CCSD(T)//ωB97X-D3(BJ) gives gaseous SeH(tBu) (name: (tert-butyl)hydridoselenium) a vertical ionization energy of 8.66 eV. B2GP-PLYP-D3(BJ)//ωB97X-D3(BJ) gives gaseous FeBr2(CO)4 (name: dibromotetracarbonyliron) (remark: not checked against measurements) a vertical ionization energy of 8.90 eV, an adiabatic ionization energy of 8.74 eV, an adiabatic electron affinity of 2.72 eV and an anion vertical detachment energy of 3.73 eV.